Computed values

Task: estimate the PBEsol result for tetragonal CoGa2 (#139).
Answer: volume 15 Å³/atom

Q: What does r2SCAN give for Nb5Mo3 (P4/mmm)?
A: The volume is 17 Å³/atom.

Q: What does r2SCAN+D3(BJ)-ATM give for hexagonal AlAuHf (#189)?
A: The volume is 18 Å³/atom.

Task: estimate the HSE06 result for orthorhombic CrIr3Mn2Ti6 (#65).
Answer: volume 14 Å³/atom